[MACE-MPA-0+D3(BJ) (machine-learned potential)] ordered GaSe₀.₆₂₅S₀.₃₇₅ (P3m1): bulk modulus = 36 GPa
[PBE] Si₄Ge₃C (P4̄3m): bulk modulus = 92 GPa
[PBEsol] GaAl3As2Sb2 (Pm): bulk modulus = 61 GPa
[SevenNet-l3i5 (machine-learned potential)] In₅GaAl₂P₆As₂ (Cm): bulk modulus = 59 GPa
[SevenNet-l3i5 (machine-learned potential)] ScAlO3 (R3c): bulk modulus = 185 GPa [experiment: ScAlO3 (GdFeO3-type perovskite, Pnma): bulk modulus 218 GPa (isothermal, from high-pressure compression)]
[PBE] Ti₈Mn₄BeOs₃ (Pm3̄m): bulk modulus = 191 GPa
[MACE-MPA-0 (machine-learned potential)] MgHgSi₂S₆ (R3): bulk modulus = 67 GPa
[PBEsol] PtPdSi (I-4m2): bulk modulus = 207 GPa
[EAM (force field)] Fe₃Co₄Ni (Amm2): bulk modulus = 159 GPa
[Stillinger-Weber (force field)] Hg₇S₂Te₅ (Cm): bulk modulus = 48 GPa
[PBE] PdNi (Pmmn): bulk modulus = 174 GPa
[PET-OMAD-S (machine-learned potential)] CuZnAl4 (I422): bulk modulus = 90 GPa